Simulation summary

Calculations on the process SiH(g) + e⁻ → Si(g) + H⁺(g) + 2e⁻ with B2GP-PLYP-D3(BJ)//ωB97X-D3(BJ) (remark: not checked against measurements) yield a reaction threshold energy from thermochemistry at 0 K of 16.57 eV.
With RPBE//rev-vdW-DF2, we obtain for NH<sub>2</sub> overlayer on TiN(100) with both N and Ti exposed (slab cell with a surface area of 1.07 nm²) (remark: not checked against measurements; the surface itself rearranges; at best metastable in rev-vdW-DF2; a forced packing, past saturation) an E<sub>f</sub> per adsorbate at 13.0 nm⁻² (average, referenced to NH<sub>3</sub>(g) and H<sub>2</sub>(g)) of 0.71 eV.
Calculations on atomic Al adsorbed on Al-terminated θ-CuAl2(001) precovered with 10.9 O per nm² (slab cell with a surface area of 1.46 nm²) with rev-vdW-DF2 (remark: the surface itself rearranges; the layer has a lower arrangement that the search missed; may include a further rebuilding of the surface) yield a total net Bader charge summed over the adsorbate atoms of 2.36 e, a ΔΦ (after minus before adsorption) of -0.09 eV and a highest harmonic vibrational frequency of the adsorbate of 559 1/cm.
With r²SCAN, we obtain for a Zn atom (bonded to 4 O; 3.65 Å from the defect) at interstitial H (charge +1; as a hydroxyl; nearest metals Zn at 2.2 Å, Zn at 2.4 Å, Ga at 2.4 Å, Zn at 2.5 Å and Zn at 2.5 Å) in amorphous In-Ga-Zn-O (In:Ga:Zn = 1:3:2) (remark: such values missed their lab check; a learned potential made the glass) a ⁶⁷Zn quadrupole coupling constant (C_Q) of 21.2 MHz and an asymmetry parameter of the nuclear quadrupole interaction of 0.30.